Calculated properties

r2SCAN+rVV10 predicts that a surface Ta atom (bonded to 5 O, and to Cl of the adsorbate; 1.9 Å below the adsorbate-free surface's top heavy atom) beside reacted SiH2Cl2 (split into ClH2Si (on O) and Cl (on Ta)) on OH-terminated amorphous Ta₂O₅ (4.7 OH nm⁻²) (at a coverage of 0.79/nm²) (remark: one small patch, and a learned potential made the glass; the surface is metastable, as it has a lower form; other products may be lower) has a shortest Ta–O bond of 1.93 Å, a largest bond length d(Ta–O) of 2.11 Å and a tantalum–chlorine bond distance to the adsorbate of 2.42 Å.